Simulation summary

| Compound | System | Functional | Center–ligand internuclear distance R(Ni–Cl) [angstrom] | Distance between the nickel and nitrogen atoms [angstrom] | θ(Cl–Ni–Cl) [deg] | Chlorine–nickel–nitrogen angle [deg] |
|---|---|---|---|---|---|---|
| gaseous NiCl2(NCMe) | name: (acetonitrile)dichloronickel | ωB97X-D3(BJ) | 2.132 | 1.999 | 155 | 102 |